Calculated properties

- Ga₄AlSb₃Se₃ (Pmm2): PET-OMat-S (machine-learned potential) formation energy per atom -0.31 eV atom⁻¹
- AlSiO₃ (P-31m): DFT (PBEsol) formation energy per atom -2.77 eV atom⁻¹
- Ti-Nb compound TiNb (P4/nmm): PET-OMat-S (machine-learned potential) formation energy per atom 0.05 eV atom⁻¹
- W₂V₂BC₃ (Cm): vdW-DF-cx (remark: doubtful: it includes the strain energy of another functional's geometry) formation energy per atom -0.01 eV atom⁻¹
- Zr-Mn-Pb compound Zr₆MnPb₂ (P-62m): DFT-LDA formation energy per atom -0.25 eV atom⁻¹
- aluminum vanadium oxide (AlVO₄) (F-43m): DFT (PBEsol) formation energy per atom -2.65 eV atom⁻¹
- NbTi₂CN₂ (I4/mmm): r²SCAN+D3(BJ)-ATM formation energy per atom -1.52 eV atom⁻¹
- Sr3SiO (Pnma): BEEF-vdW (remark: doubtful: it includes the strain energy of another functional's geometry) formation energy per atom -1.36 eV atom⁻¹